Calculated properties

Compound, Space group, Case, Theory, Remark, Result
WCoP, Pnma, "r2SCAN structure, axes b < a < c", LAK + Boltzmann transport with a constant relaxation time, the same calculation in r2SCAN missed its lab check on Hall coefficients for a constant mean free path; the mean Hall coefficient's sign depends on the scattering that is assumed; so anisotropic that a polycrystal's value can lie far from the mean, "normal Hall coefficient at 295 K (low field along a, negative for n-type conduction) 4.83 ×10⁻¹⁰ m³/C; ordinary low-field Hall coefficient R_H for B ∥ b at 295 K (negative for electrons) -2.95 ×10⁻¹⁰ m³/C; ordinary Hall resistivity per unit field ρ_H/B at 295 K for weak B along c (negative for electron-like conduction) 3.19 ×10⁻¹⁰ m³/C; ordinary R_H at 295 K (low-field limit, directional average, negative if electron-like) 1.69 ×10⁻¹⁰ m³/C"
orthorhombic Ba-Au-In compound BaAu2In2, Pnma, "at the r2SCAN equilibrium geometry, lattice constants ordered b < a < c", r2SCAN + spin-orbit coupling + Boltzmann transport with a constant mean free path, the same calculation in r2SCAN missed its lab check; so anisotropic that a polycrystal's value can lie far from the mean, "normal Hall coefficient at 295 K (low field along a, negative for n-type conduction) -0.528 ×10⁻¹⁰ m³/C; ordinary low-field Hall coefficient R_H for B ∥ b at 295 K (negative for electrons) 6.75 ×10⁻¹⁰ m³/C; ordinary Hall resistivity per unit field ρ_H/B at 295 K for weak B along c (negative for electron-like conduction) 2.05 ×10⁻¹⁰ m³/C; ordinary R_H at 295 K (low-field limit, directional average, negative if electron-like) 2.76 ×10⁻¹⁰ m³/C"
hexagonal rhodium boride (Rh7B3), P6_3mc, r2SCAN-relaxed structure, HSE06 + Boltzmann transport with a constant relaxation time, the same calculation in r2SCAN missed its lab check on Hall coefficients for a constant mean free path, "normal Hall coefficient at 295 K (low field along a, negative for n-type conduction) -1.87 ×10⁻¹⁰ m³/C; ordinary Hall resistivity per unit field ρ_H/B at 295 K for weak B along c (negative for electron-like conduction) 4.84 ×10⁻¹⁰ m³/C; ordinary R_H at 295 K (low-field limit, directional average, negative if electron-like) 0.367 ×10⁻¹⁰ m³/C"
Pt2CdZn, P4/mmm, r2SCAN structure, HSE06 + Boltzmann transport with a constant relaxation time, the same calculation in r2SCAN missed its lab check on Hall coefficients for a constant mean free path, "normal Hall coefficient at 295 K (low field along a, negative for n-type conduction) -0.048 ×10⁻¹⁰ m³/C; ordinary Hall resistivity per unit field ρ_H/B at 295 K for weak B along c (negative for electron-like conduction) 1.22 ×10⁻¹⁰ m³/C; ordinary R_H at 295 K (low-field limit, directional average, negative if electron-like) 0.376 ×10⁻¹⁰ m³/C"
L12 Al3Lu, -, r2SCAN-relaxed structure, PBEsol + Boltzmann transport with a constant relaxation time, the same calculation in r2SCAN missed its lab check on Hall coefficients for a constant mean free path, ordinary low-field Hall coefficient R_H at 295 K (negative for electrons) -2.67 ×10⁻¹⁰ m³/C
tetragonal zirconium telluride (Zr3Te), I-4, r2SCAN-relaxed structure, HSE06 + Boltzmann transport with a constant mean free path, the same calculation in r2SCAN missed its lab check, "normal Hall coefficient at 295 K (low field along a, negative for n-type conduction) 2.40 ×10⁻¹⁰ m³/C; ordinary Hall resistivity per unit field ρ_H/B at 295 K for weak B along c (negative for electron-like conduction) 5.14 ×10⁻¹⁰ m³/C; ordinary R_H at 295 K (low-field limit, directional average, negative if electron-like) 3.31 ×10⁻¹⁰ m³/C"
B2 ScIr, -, r2SCAN-relaxed structure, PBEsol + Boltzmann transport with a constant mean free path, the same calculation in r2SCAN missed its lab check, ordinary low-field Hall coefficient R_H at 295 K (negative for electrons) 2.14 ×10⁻¹⁰ m³/C
lacunar spinel GaNb4S8, -, r2SCAN-relaxed structure, r2SCAN + Boltzmann transport with a constant relaxation time, this method missed its lab check on Hall coefficients for a constant mean free path, ordinary low-field Hall coefficient R_H at 295 K (negative for electrons) -15.3 ×10⁻¹⁰ m³/C
orthorhombic tungsten nickel boride (W2NiB2), Immm, r2SCAN-optimized geometry with lattice parameters a < b < c, r2SCAN + spin-orbit coupling + Boltzmann transport with a constant mean free path, the same calculation in r2SCAN missed its lab check, "normal Hall coefficient at 295 K (low field along a, negative for n-type conduction) -10.4 ×10⁻¹⁰ m³/C; ordinary low-field Hall coefficient R_H for B ∥ b at 295 K (negative for electrons) -4.28 ×10⁻¹⁰ m³/C; ordinary Hall resistivity per unit field ρ_H/B at 295 K for weak B along c (negative for electron-like conduction) 6.12 ×10⁻¹⁰ m³/C; ordinary R_H at 295 K (low-field limit, directional average, negative if electron-like) -2.85 ×10⁻¹⁰ m³/C"
tetragonal Mg-Ru-Sn compound MgRuSn4, I4/mcm, r2SCAN-relaxed structure, PBEsol + Boltzmann transport with a constant relaxation time, the same calculation in r2SCAN missed its lab check on Hall coefficients for a constant mean free path; the mean Hall coefficient's sign depends on the scattering that is assumed; so anisotropic that a polycrystal's value can lie far from the mean, "normal Hall coefficient at 295 K (low field along a, negative for n-type conduction) 6.66 ×10⁻¹⁰ m³/C; ordinary Hall resistivity per unit field ρ_H/B at 295 K for weak B along c (negative for electron-like conduction) 9.69 ×10⁻¹⁰ m³/C; ordinary R_H at 295 K (low-field limit, directional average, negative if electron-like) 7.67 ×10⁻¹⁰ m³/C"
Mg3Co2Ga7, C2/c, "r2SCAN structure, axes a < c < b", LAK + Boltzmann transport with a constant mean free path, the same calculation in r2SCAN missed its lab check; so anisotropic that a polycrystal's value can lie far from the mean, "ordinary R_H at 295 K (low-field limit, directional average, negative if electron-like) 1.52 ×10⁻¹⁰ m³/C"
Heusler ScPd2In, -, r2SCAN-relaxed structure, LAK + Boltzmann transport with a constant relaxation time, the same calculation in r2SCAN missed its lab check on Hall coefficients for a constant mean free path; the lattice has imaginary phonons at 295 K in one or more functionals, ordinary low-field Hall coefficient R_H at 295 K (negative for electrons) 0.324 ×10⁻¹⁰ m³/C